DFT results

harmonic transition-state theory on rev-vdW-DF2 predicts that the reaction NiCl* → Ni* + Cl* on Al/Ni-terminated NiAl(110) precovered with 6.4 CH per nm² (0.94 nm² cell) (remark: this method missed its lab check on clean surfaces' barriers; the surface itself rearranges; the layer rearranges into a lower form than its reference; the layer has a lower arrangement that the search missed; counts from the reactant's rearranged layer) has a log10(kf/s⁻¹) at 200 °C of 9.3, a log10(kf/s⁻¹) at 300 °C of 9.9 and a log10(kf/s⁻¹) at 400 °C of 10.3.
harmonic transition-state theory on rev-vdW-DF2 gives the reaction AlH3I* → AlH3* + I* on Al-terminated θ-CuAl2(001) (remark: this method missed its lab check on barriers) a log10(kf/s⁻¹) at 200 °C of 10.3, a log10(kf/s⁻¹) at 300 °C of 10.8, a log10(kf/s⁻¹) at 400 °C of 11.1 and a log₁₀(k_−1/s⁻¹), reverse step, per site with θ = 1 for each reacting adsorbate, T = 300 °C of 11.2.
harmonic transition-state theory on optB88-vdW//rev-vdW-DF2 gives the reaction Ru(PhEt)(chd)* → Ru(chd)* + PhEt* on Ru(0001) precovered with 5.0 O per nm² (1.59 nm² cell, PhEt: ethylbenzene, chd: 1,3-cyclohexadiene) (remark: the same calculation in rev-vdW-DF2 missed its lab check on clean surfaces' barriers; DFT didn't follow the whole path; the saddle is mainly another motion than the bond's breaking; may be too fast, as any rise to the separated fragments isn't counted) a log10(kf/s⁻¹) at 200 °C of 2.3, a log10(kf/s⁻¹) at 300 °C of 4.2 and a log10(kf/s⁻¹) at 400 °C of 5.5.
harmonic transition-state theory on r2SCAN+rVV10//rev-vdW-DF2 gives the reaction CH2CHO* → CHCHO* + H* on Mo(321) (remark: the same calculation in rev-vdW-DF2 missed its lab check on barriers) a log10(kf/s⁻¹) at 200 °C of 8.9, a log10(kf/s⁻¹) at 300 °C of 9.6, a log10(kf/s⁻¹) at 400 °C of 10.2 and a log₁₀(k_−1/s⁻¹), reverse step, per site with θ = 1 for each reacting adsorbate, T = 300 °C of 3.8.
harmonic transition-state theory on rev-vdW-DF2 gives the elementary step H2O2* + Cl* → OOH* + HCl* on Rh(111) (remark: this method missed its lab check on barriers; only an estimate, as no saddle converged) a log10 of the forward rate coefficient in s⁻¹ per surface site at 200 °C, for unit coverages of the reactants of 2.0, a log10 of the forward rate coefficient in s⁻¹ per surface site at 300 °C, for unit coverages of the reactants of 4.1 and a log10 of the forward rate coefficient in s⁻¹ per surface site at 400 °C, for unit coverages of the reactants of 5.6.
harmonic transition-state theory on rev-vdW-DF2 gives Ti(NH3)I(ads) → Ti(NH2)I(ads) + H(ads) on TiN(100) with mixed N/Ti termination (remark: this method missed its lab check on barriers) a log10(kf/s⁻¹) at 200 °C of 8.8, a log10(kf/s⁻¹) at 300 °C of 9.3, a log10(kf/s⁻¹) at 400 °C of 9.6 and a log₁₀(k_−1/s⁻¹), reverse step, per site with θ = 1 for each reacting adsorbate, T = 300 °C of 2.1.
harmonic transition-state theory on RPBE//rev-vdW-DF2 predicts that the reaction Al(CH3CH(CH2)CH3)3I* + TiI3* → Al(CH3CH(CH2)CH3)2I* + Ti(CH3CH(CH2)CH3)I3* on Al-terminated Al3Ti(110) (remark: only an estimate, as no saddle converged) has a log10 of the forward rate coefficient in s⁻¹ per surface site at 200 °C, for unit coverages of the reactants of -6.3, a log10 of the forward rate coefficient in s⁻¹ per surface site at 300 °C, for unit coverages of the reactants of -3.2, a log10 of the forward rate coefficient in s⁻¹ per surface site at 400 °C, for unit coverages of the reactants of -1.1 and a log₁₀(k_−1/s⁻¹), reverse step, per site with θ = 1 for each reacting adsorbate, T = 300 °C of 0.2.
harmonic transition-state theory on optB88-vdW//rev-vdW-DF2 gives C2H6(ads) → C2H5(ads) + H(ads) on CoSi(100) with mixed Co/Si termination (remark: the same calculation in rev-vdW-DF2 missed its lab check on barriers) a log10(kf/s⁻¹) at 200 °C of 5.0, a log10(kf/s⁻¹) at 300 °C of 6.3, a log10(kf/s⁻¹) at 400 °C of 7.1, a log₁₀(k_−1/s⁻¹), reverse step, per site with θ = 1 for each reacting adsorbate, T = 300 °C of 8.9 and a log10 of the reactive sticking coefficient at 300 °C of -5.1.
harmonic transition-state theory on rev-vdW-DF2 gives the elementary step Ta(CH3)3Cl* + AlH(CH3)2Cl* → Ta(CH3)4Cl* + AlH(CH3)Cl* on Al-terminated Al3Ta(110) (remark: this method missed its lab check on barriers; close to its periodic image, so may depend on the cell's size) a log10 of the forward rate coefficient in s⁻¹ per surface site at 200 °C, for unit coverages of the reactants of -9.7, a log10 of the forward rate coefficient in s⁻¹ per surface site at 300 °C, for unit coverages of the reactants of -6.1, a log10 of the forward rate coefficient in s⁻¹ per surface site at 400 °C, for unit coverages of the reactants of -3.5 and a log₁₀(k_−1/s⁻¹), reverse step, per site with θ = 1 for each reacting adsorbate, T = 300 °C of 1.0.
harmonic transition-state theory on r2SCAN+rVV10//rev-vdW-DF2 gives the reaction SiCl3N(CH3)2* → N(CH3)2* + SiCl3* on Si/Ti-terminated C54-TiSi2(131) (axes a < b < c) (remark: the same calculation in rev-vdW-DF2 missed its lab check on barriers; only an estimate, as no saddle converged; further bonds break past the saddle) a log10(kf/s⁻¹) at 200 °C of 2.0, a log10(kf/s⁻¹) at 300 °C of 4.0, a log10(kf/s⁻¹) at 400 °C of 5.4, a log₁₀(k_−1/s⁻¹), reverse step, per site with θ = 1 for each reacting adsorbate, T = 300 °C of -9.6 and a log10 of the reactive sticking coefficient at 300 °C of -3.9.
harmonic transition-state theory on optB88-vdW//rev-vdW-DF2 predicts that the MoSi2(110) surface step SiHCl2(a) → SiCl2(a) + H(a) (tetragonal phase, Mo/Si-terminated) (remark: the same calculation in rev-vdW-DF2 missed its lab check on barriers) has a log10(kf/s⁻¹) at 200 °C of 9.3, a log10(kf/s⁻¹) at 300 °C of 10.1, a log10(kf/s⁻¹) at 400 °C of 10.7 and a log₁₀(k_−1/s⁻¹), reverse step, per site with θ = 1 for each reacting adsorbate, T = 300 °C of 10.8.
harmonic transition-state theory on rev-vdW-DF2 gives N loss from adsorbed MoN(PF3) to give Mo(PF3)* and N* on β-Mo2N(001) with Mo/N termination (remark: this method missed its lab check on barriers) a log10(kf/s⁻¹) at 200 °C of 4.3, a log10(kf/s⁻¹) at 300 °C of 5.8, a log10(kf/s⁻¹) at 400 °C of 6.8 and a log₁₀(k_−1/s⁻¹), reverse step, per site with θ = 1 for each reacting adsorbate, T = 300 °C of 7.8.
harmonic transition-state theory on optB88-vdW//rev-vdW-DF2 gives the reaction Ir(C2H4)F5* → IrF5* + C2H4* on Ir(111) (remark: the same calculation in rev-vdW-DF2 missed its lab check on barriers; only an estimate, as no saddle converged) a log10(kf/s⁻¹) at 200 °C of -4.6, a log10(kf/s⁻¹) at 300 °C of -1.1, a log10(kf/s⁻¹) at 400 °C of 1.4 and a log₁₀(k_−1/s⁻¹), reverse step, per site with θ = 1 for each reacting adsorbate, T = 300 °C of -2.9.
harmonic transition-state theory on rev-vdW-DF2 gives the reaction Al(CH2CHCH2)Cl* → Al(CH2CHCH2)* + Cl* on Al/Ir-terminated IrAl(110) (remark: this method missed its lab check on barriers) a log10(kf/s⁻¹) at 200 °C of 4.2, a log10(kf/s⁻¹) at 300 °C of 5.9, a log10(kf/s⁻¹) at 400 °C of 7.1 and a log₁₀(k_−1/s⁻¹), reverse step, per site with θ = 1 for each reacting adsorbate, T = 300 °C of 12.8.
harmonic transition-state theory on r2SCAN+rVV10//rev-vdW-DF2 gives the reaction TaCp(CO)* → Ta(Cp)* + CO* on N-terminated ε-TaN(10-11) (remark: the same calculation in rev-vdW-DF2 missed its lab check on barriers; an earlier saddle may be higher) a log10(kf/s⁻¹) at 200 °C of -2.8, a log10(kf/s⁻¹) at 300 °C of 0.1, a log10(kf/s⁻¹) at 400 °C of 2.1 and a log₁₀(k_−1/s⁻¹), reverse step, per site with θ = 1 for each reacting adsorbate, T = 300 °C of 9.5.
harmonic transition-state theory on optB88-vdW//rev-vdW-DF2 predicts that the CH3C(C)CH* → CH3CC* + CH* reaction on aluminum-terminated γ-TiAl(110) (remark: the same calculation in rev-vdW-DF2 missed its lab check on barriers) has a log10(kf/s⁻¹) at 200 °C of 7.5, a log10(kf/s⁻¹) at 300 °C of 8.4, a log10(kf/s⁻¹) at 400 °C of 9.0 and a log₁₀(k_−1/s⁻¹), reverse step, per site with θ = 1 for each reacting adsorbate, T = 300 °C of 4.3.